Cu(110) + 2.8 Br/nm² (adsorbed on the bare surface), reaction HBr(g) → Br(surface) + 1/2 H2(g), 0.72 nm² cell; rev-vdW-DF2//r2SCAN+rVV10 (remark: r2SCAN+rVV10 missed its lab check); mean reaction energy (from zero up to this coverage): -1.59 eV
reaction Si(CH3)3(N(CH3)2)* → Si(CH3)2(N(CH3)2)* + CH3* on Mo(110); harmonic transition-state theory on optB88-vdW//rev-vdW-DF2 (remark: the same calculation in rev-vdW-DF2 missed its lab check on barriers); log10 of the forward rate constant in s⁻¹ (200 °C): 5.2; log10 of the forward rate constant in s⁻¹ (300 °C): 6.3; log10 of the forward rate constant in s⁻¹ (400 °C): 7.0; log10 of the backward rate constant in s⁻¹ (300 °C, per site at unit coverages): -3.6; log10 of the reaction probability per collision from the gas (300 °C): -2.0
the gas-phase dissociation Ta(OH) → Ta + OH; r2SCAN-D4//ωB97X-D3(BJ) (remark: not checked against measurements; includes a large, rough spin-orbit shift; an atom's spin-orbit lowering may be too small); bond dissociation energy at 0 K: 4.76 eV
hydrogen adatom on C₆H₆-precovered ruthenium (0001) (1.3 × 10¹⁴ C₆H₆ per cm²), 1.59 nm² cell; rev-vdW-DF2 (remark: this method missed its lab check on clean surfaces; the clean surface's cell may differ in width); change in adsorption energy from the clean surface (positive if weaker): -0.01 eV
Al–Cs pair (neutral atoms, isolated), lowest electronic state found, relative to the separate atoms; scalar-relativistic Hartree-Fock (remark: not checked against measurements); interaction energy (0.25 Å apart): 7581.5 eV; interaction energy (0.3 Å apart): 5060.7 eV; interaction energy (0.35 Å apart): 3493.5 eV; interaction energy (0.4 Å apart): 2463.8 eV; interaction energy (0.45 Å apart): 1791.3 eV; interaction energy (0.5 Å apart): 1339.4 eV
initially bare Si0.5Ge0.5(100), with buckled dimers (p(2×2)), after adsorbing 3.3 Br per nm², 1.23 nm² cell; r2SCAN+rVV10 (remark: one random arrangement of the alloy); mean Bader charge (added Br bonded to 1 Si): -0.69 e; mean Br-Si bond length (added Br bonded to 1 Si): 2.248 Å
the reaction CH3CH* → CH2CH* + H* on Co/Si-terminated CoSi2(110); rev-vdW-DF2 (remark: not checked against measurements); reaction energy (each species adsorbed separately): 0.25 eV
4H-carborundum, titanium at an interstitial site, net spin 1 μB at charge +3 and 2 μB at charge +2; r2SCAN + one-dimensional multiphonon theory with HSE06 coupling (remark: the carrier changes its orbital on the way; from an extrapolated curve; the repulsion is overstated; such values missed their lab check badly, and real capture can be far faster); direct multiphonon capture cross-section at 300 K (hole capture at charge +2): 4.8e-20 cm²